Computed values

crystal	space group	system	theory	remark	net spin on all the Cu atoms [electrons]	net spin on all the Hf atoms [electrons]	net spin on all the O atoms [electrons]	net spin on all the Sc atoms [electrons]
monoclinic HfO2	P2_1/c	Sc substituting for Hf neighboring a Cu interstitial defect (Sc_Hf–Cu_i), defect charge -1, electron spin 1/2, point symmetry ~C1	DD-PBE0 on HSE06 geometries	this charge is never the stable one	0.26	0.38	0.36	0.01